{"compound": "amorphous InGaZnO4 (cooled at 270 K/ps)", "system": "Ga atom (bonded to 5 O; 3.63 Å from the defect) at an O vacancy holding one H (charge -1; as H on metal; the missing O was bonded to 1 In and 3 Zn; nearest metals In at 1.6 Å, In at 1.8 Å, Zn at 2.0 Å, Zn at 3.6 Å and In at 3.9 Å)", "method": "r2SCAN", "remark": "such values missed their lab check; a learned potential made the glass; metals trap two of the electrons, and in HSE06 such forms are almost never as stable as charge +1; includes a lasting rearrangement of the glass", "quadrupole coupling C_Q of ⁷¹Ga [MHz]": 16.2, "field-gradient asymmetry η": 0.85}